DFT results

CaMgP<sub>2</sub>Se<sub>6</sub> (Pc) | a learned potential, Reuss's bound at 300 K, on a structure that the potential relaxed and DFT didn't | Reuss bulk modulus at room temperature from a machine-learning interatomic potential: 36.1 GPa